DFT results

r2SCAN meta-GGA run on epsilon-Ag3Sn (space group Pmmn) finished: root-mean-square displacement of silver atoms along a at 298 K = 0.113 Å, u_rms(Ag) along b at 298 K = 0.121 Å, rms displacement of Ag along c at 298 K = 0.123 Å, root-mean-square displacement of tin atoms along a at 298 K = 0.099 Å, u_rms(Sn) along b at 298 K = 0.104 Å, rms displacement of Sn along c at 298 K = 0.110 Å
r2SCAN meta-GGA run on Ca2Mg2As2O (space group I4/mmm) finished: rms displacement of Ca along c at 298 K = 0.084 Å, root mean square atomic displacement (Ca, ⊥ c, 298 K) = 0.089 Å, rms displacement of Mg along c at 298 K = 0.099 Å, root mean square atomic displacement (Mg, ⊥ c, 298 K) = 0.086 Å, rms displacement of As along c at 298 K = 0.081 Å, root mean square atomic displacement (As, ⊥ c, 298 K) = 0.077 Å
r²SCAN+U run on Mn3SnO8 (space group P63mc) finished: rms displacement of Mn along c at 298 K = 0.064 Å, root mean square atomic displacement (Mn, ⊥ c, 298 K) = 0.053 Å, rms displacement of Sn along c at 298 K = 0.055 Å, root mean square atomic displacement (Sn, ⊥ c, 298 K) = 0.061 Å, rms displacement of O along c at 298 K = 0.074 Å, root mean square atomic displacement (O, ⊥ c, 298 K) = 0.067 Å
r²SCAN+rVV10 run on Ba(OH)2·3H2O (space group Pnma) finished: root-mean-square displacement of hydrogen atoms along a at 298 K = 0.168 Å, u_rms(H) along b at 298 K = 0.162 Å, rms displacement of H along c at 298 K = 0.181 Å
r²SCAN+U run on Sr3NiScO6 (space group C2/c) finished: root-mean-square displacement of strontium atoms along a at 298 K = 0.074 Å, u_rms(Sr) along b at 298 K = 0.073 Å, rms displacement of Sr along c at 298 K = 0.072 Å, root-mean-square displacement of nickel atoms along a at 298 K = 0.056 Å, u_rms(Ni) along b at 298 K = 0.061 Å, rms displacement of Ni along c at 298 K = 0.062 Å
r²SCAN+rVV10 run on Zn2SnTe4 (space group P-42m) finished: rms displacement of Zn along c at 298 K = 0.131 Å, root mean square atomic displacement (Zn, ⊥ c, 298 K) = 0.128 Å, rms displacement of Sn along c at 298 K = 0.103 Å, root mean square atomic displacement (Sn, ⊥ c, 298 K) = 0.115 Å, rms displacement of Te along c at 298 K = 0.120 Å, root mean square atomic displacement (Te, ⊥ c, 298 K) = 0.114 Å
r2SCAN meta-GGA run on Na3NiH5 (space group Cmcm) finished: root-mean-square displacement of hydrogen atoms along a at 298 K = 0.213 Å, u_rms(H) along b at 298 K = 0.253 Å, rms displacement of H along c at 298 K = 0.200 Å
r2SCAN meta-GGA run on CaBi4O9 (space group P2/c) finished: root-mean-square displacement of oxygen atoms along a at 298 K = 0.107 Å, u_rms(O) along b at 298 K = 0.095 Å, rms displacement of O along c at 298 K = 0.100 Å
r2SCAN meta-GGA run on BaH2TeO2F4 (space group Pmn21) finished: root-mean-square displacement of fluorine atoms along a at 298 K = 0.153 Å, u_rms(F) along b at 298 K = 0.149 Å, rms displacement of F along c at 298 K = 0.150 Å
r2SCAN meta-GGA run on Eu2BN2Br (space group R-3m) finished: rms displacement of Eu along c at 298 K = 0.119 Å, root mean square atomic displacement (Eu, ⊥ c, 298 K) = 0.098 Å, rms displacement of B along c at 298 K = 0.109 Å, root mean square atomic displacement (B, ⊥ c, 298 K) = 0.102 Å, rms displacement of N along c at 298 K = 0.109 Å, root mean square atomic displacement (N, ⊥ c, 298 K) = 0.115 Å
r2SCAN meta-GGA run on double perovskite Sr2NdBiO6 finished: root-mean-square displacement of strontium atoms along a at 298 K = 0.091 Å, u_rms(Sr) along b at 298 K = 0.087 Å, rms displacement of Sr along c at 298 K = 0.094 Å, root-mean-square displacement of neodymium atoms along a at 298 K = 0.071 Å, u_rms(Nd) along b at 298 K = 0.068 Å, rms displacement of Nd along c at 298 K = 0.073 Å
r2SCAN meta-GGA run on BaAsF5 (space group Pbcm) finished: root-mean-square displacement of barium atoms along a at 298 K = 0.110 Å, u_rms(Ba) along b at 298 K = 0.108 Å, rms displacement of Ba along c at 298 K = 0.098 Å, root-mean-square displacement of arsenic atoms along a at 298 K = 0.127 Å, u_rms(As) along b at 298 K = 0.130 Å, rms displacement of As along c at 298 K = 0.095 Å
r2SCAN meta-GGA run on Zn2GeSiN4 (space group P21) finished: root-mean-square displacement of zinc atoms along a at 298 K = 0.069 Å, u_rms(Zn) along b at 298 K = 0.068 Å, rms displacement of Zn along c at 298 K = 0.067 Å, root-mean-square displacement of germanium atoms along a at 298 K = 0.052 Å, u_rms(Ge) along b at 298 K = 0.054 Å, rms displacement of Ge along c at 298 K = 0.053 Å
r2SCAN meta-GGA run on Li2CoGeS4 (space group Pc) finished: root-mean-square displacement of lithium atoms along a at 298 K = 0.147 Å, u_rms(Li) along b at 298 K = 0.145 Å, rms displacement of Li along c at 298 K = 0.142 Å, root-mean-square displacement of cobalt atoms along a at 298 K = 0.106 Å, u_rms(Co) along b at 298 K = 0.103 Å, rms displacement of Co along c at 298 K = 0.104 Å
r²SCAN+rVV10 run on CuZn2GaTe4 (space group I-42m) finished: rms displacement of Te along c at 298 K = 0.101 Å, root mean square atomic displacement (Te, ⊥ c, 298 K) = 0.102 Å
r2SCAN meta-GGA run on CuRu2O6 (space group P42/mnm) finished: rms displacement of Cu along c at 298 K = 0.057 Å, root mean square atomic displacement (Cu, ⊥ c, 298 K) = 0.067 Å, rms displacement of Ru along c at 298 K = 0.050 Å, root mean square atomic displacement (Ru, ⊥ c, 298 K) = 0.056 Å, rms displacement of O along c at 298 K = 0.071 Å, root mean square atomic displacement (O, ⊥ c, 298 K) = 0.080 Å
r2SCAN meta-GGA run on MoN (space group P63/mmc) finished: rms displacement of Mo along c at 298 K = 0.045 Å, root mean square atomic displacement (Mo, ⊥ c, 298 K) = 0.050 Å, rms displacement of N along c at 298 K = 0.060 Å, root mean square atomic displacement (N, ⊥ c, 298 K) = 0.058 Å
r2SCAN meta-GGA run on monoclinic wolframite ScNbO4 finished: root-mean-square displacement of oxygen atoms along a at 298 K = 0.078 Å, u_rms(O) along b at 298 K = 0.079 Å, rms displacement of O along c at 298 K = 0.078 Å
r²SCAN+U run on norbergite-type Fe3BO6 finished: root-mean-square displacement of iron atoms along a at 298 K = 0.063 Å, u_rms(Fe) along b at 298 K = 0.063 Å, rms displacement of Fe along c at 298 K = 0.066 Å, root-mean-square displacement of boron atoms along a at 298 K = 0.067 Å, u_rms(B) along b at 298 K = 0.066 Å, rms displacement of B along c at 298 K = 0.058 Å
r²SCAN+U run on MnSc2CrO6 (space group P21/c) finished: root-mean-square displacement of manganese atoms along a at 298 K = 0.062 Å, u_rms(Mn) along b at 298 K = 0.052 Å, rms displacement of Mn along c at 298 K = 0.080 Å, root-mean-square displacement of scandium atoms along a at 298 K = 0.064 Å, u_rms(Sc) along b at 298 K = 0.059 Å, rms displacement of Sc along c at 298 K = 0.070 Å
r²SCAN+rVV10 run on MgCd2ZnTe4 (space group I-4) finished: rms displacement of Mg along c at 298 K = 0.136 Å, root mean square atomic displacement (Mg, ⊥ c, 298 K) = 0.139 Å, rms displacement of Cd along c at 298 K = 0.148 Å, root mean square atomic displacement (Cd, ⊥ c, 298 K) = 0.147 Å, rms displacement of Zn along c at 298 K = 0.136 Å, root mean square atomic displacement (Zn, ⊥ c, 298 K) = 0.138 Å
r2SCAN meta-GGA run on Zr9S2 (space group I41/amd) finished: rms displacement of Zr along c at 298 K = 0.077 Å, root mean square atomic displacement (Zr, ⊥ c, 298 K) = 0.076 Å, rms displacement of S along c at 298 K = 0.070 Å, root mean square atomic displacement (S, ⊥ c, 298 K) = 0.078 Å
r²SCAN+U run on MnTiTeO6 (space group P-31c) finished: rms displacement of O along c at 298 K = 0.081 Å, root mean square atomic displacement (O, ⊥ c, 298 K) = 0.078 Å
r2SCAN meta-GGA run on NASICON-type Ti2(PO4)3 finished: rms displacement of Ti along c at 298 K = 0.078 Å, root mean square atomic displacement (Ti, ⊥ c, 298 K) = 0.077 Å, rms displacement of P along c at 298 K = 0.080 Å, root mean square atomic displacement (P, ⊥ c, 298 K) = 0.074 Å, rms displacement of O along c at 298 K = 0.115 Å, root mean square atomic displacement (O, ⊥ c, 298 K) = 0.117 Å